Calculated properties

crystal & symmetry & case & theory & remark & result \\
\hline
Rb₅Cd₂Tl₁₁ & Amm2, #38 & r²SCAN meta-GGA geometry, axes labelled b, c, a from longest to shortest & r2SCAN + SOC & - & specific Sharvin conductance, (111) plane 0.101 ×10¹⁵ S/m² \\
SrIrIn4 & Pmma & r2SCAN structure, axes b < c < a & DFT-HSE06 & - & specific Sharvin conductance, (001) plane 0.200 ×10¹⁵ S/m²; specific Sharvin conductance, (100) plane 0.201 ×10¹⁵ S/m²; specific Sharvin conductance, (010) plane 0.300 ×10¹⁵ S/m²; specific Sharvin conductance, (110) plane 0.291 ×10¹⁵ S/m²; specific Sharvin conductance, (101) plane 0.210 ×10¹⁵ S/m²; specific Sharvin conductance, (011) plane 0.289 ×10¹⁵ S/m² \\
CaCu₂Si₂ & I4/mmm, #139 & - & LAK & not checked against measurements & specific Sharvin conductance, (001) plane 0.665 ×10¹⁵ S/m²; specific Sharvin conductance, (100) plane 0.559 ×10¹⁵ S/m²; specific Sharvin conductance, (110) plane 0.551 ×10¹⁵ S/m²; specific Sharvin conductance, (101) plane 0.586 ×10¹⁵ S/m²; specific Sharvin conductance, (111) plane 0.565 ×10¹⁵ S/m²; ballistic conductance per area, mean over all planes 0.603 ×10¹⁵ S/m² \\
Re₃B & Cmcm, #63 & - & DFT-HSE06 & not checked against measurements; the lattice has imaginary phonons at 295 K in one or more functionals & specific Sharvin conductance, (111) plane 0.899 ×10¹⁵ S/m²; ballistic conductance per area, mean over all planes 0.793 ×10¹⁵ S/m² \\
LaMgGa & P-62m, #189 & r2SCAN-relaxed structure & r2SCAN + SOC & - & specific Sharvin conductance, (0001) plane 0.0671 ×10¹⁵ S/m²; specific Sharvin conductance, (10-10) plane 0.0422 ×10¹⁵ S/m²; specific Sharvin conductance, (11-20) plane 0.0422 ×10¹⁵ S/m²; specific Sharvin conductance, (10-11) plane 0.0637 ×10¹⁵ S/m² \\
TaNiGe & Pnma, #62 & geometry optimized at the r²SCAN level, axis convention b < a < c & r2SCAN + SOC & - & specific Sharvin conductance, (111) plane 0.365 ×10¹⁵ S/m² \\
Y₃PbC & Pm-3m, #221 & r2SCAN-relaxed structure & DFT-PBEsol & - & specific Sharvin conductance, (001) plane 0.352 ×10¹⁵ S/m²; specific Sharvin conductance, (110) plane 0.336 ×10¹⁵ S/m²; specific Sharvin conductance, (111) plane 0.335 ×10¹⁵ S/m² \\
RbAu₃Ga₂ & Pnma, #62 & r2SCAN-relaxed structure, b < c < a & DFT-PBEsol & - & specific Sharvin conductance, (111) plane 0.269 ×10¹⁵ S/m² \\
HfNi₃ & P6₃/mmc, #194 & r2SCAN-relaxed structure & r2SCAN + SOC & - & specific Sharvin conductance, (0001) plane 0.259 ×10¹⁵ S/m²; specific Sharvin conductance, (10-10) plane 0.151 ×10¹⁵ S/m²; specific Sharvin conductance, (11-20) plane 0.152 ×10¹⁵ S/m²; specific Sharvin conductance, (10-11) plane 0.215 ×10¹⁵ S/m² \\
C15 Laves phase BaPd₂ & - & r2SCAN-relaxed structure & DFT-HSE06 & - & specific Sharvin conductance, (001) plane 0.134 ×10¹⁵ S/m²; specific Sharvin conductance, (110) plane 0.136 ×10¹⁵ S/m²; specific Sharvin conductance, (111) plane 0.142 ×10¹⁵ S/m² \\
half-Heusler LiInSn & - & r2SCAN-relaxed structure & DFT-PBEsol & - & specific Sharvin conductance, (001) plane 0.0951 ×10¹⁵ S/m²; specific Sharvin conductance, (110) plane 0.0909 ×10¹⁵ S/m²; specific Sharvin conductance, (111) plane 0.0881 ×10¹⁵ S/m² \\
TiGeSb & P4/nmm, #129 & r2SCAN-relaxed structure & DFT-PBEsol & - & specific Sharvin conductance, (001) plane 0.253 ×10¹⁵ S/m²; specific Sharvin conductance, (100) plane 0.561 ×10¹⁵ S/m²; specific Sharvin conductance, (110) plane 0.482 ×10¹⁵ S/m²; specific Sharvin conductance, (101) plane 0.517 ×10¹⁵ S/m²; specific Sharvin conductance, (111) plane 0.473 ×10¹⁵ S/m² \\
CrB-type YGe & Cmcm, #63 & crystal structure from r2SCAN, cell edges c, a, b in order of increasing length & DFT-PBEsol & - & specific Sharvin conductance, (111) plane 0.502 ×10¹⁵ S/m² \\
ScGe₂ & Cmcm, #63 & - & DFT-r2SCAN & not checked against measurements & specific Sharvin conductance, (001) plane 0.708 ×10¹⁵ S/m²; specific Sharvin conductance, (100) plane 0.593 ×10¹⁵ S/m²; specific Sharvin conductance, (010) plane 0.439 ×10¹⁵ S/m²; specific Sharvin conductance, (110) plane 0.587 ×10¹⁵ S/m²; specific Sharvin conductance, (101) plane 0.631 ×10¹⁵ S/m²; specific Sharvin conductance, (011) plane 0.703 ×10¹⁵ S/m² \\
YRuGa3 & Pm-3m & r2SCAN structure & DFT-HSE06 & - & specific Sharvin conductance, (001) plane 0.349 ×10¹⁵ S/m²; specific Sharvin conductance, (110) plane 0.323 ×10¹⁵ S/m²; specific Sharvin conductance, (111) plane 0.319 ×10¹⁵ S/m² \\
Au2Ga & Cmc21 & r2SCAN structure, axes a < c < b & DFT-r2SCAN & - & specific Sharvin conductance, (001) plane 0.283 ×10¹⁵ S/m²; specific Sharvin conductance, (100) plane 0.321 ×10¹⁵ S/m²; specific Sharvin conductance, (010) plane 0.299 ×10¹⁵ S/m²; specific Sharvin conductance, (110) plane 0.319 ×10¹⁵ S/m²; specific Sharvin conductance, (101) plane 0.312 ×10¹⁵ S/m²; specific Sharvin conductance, (011) plane 0.289 ×10¹⁵ S/m² \\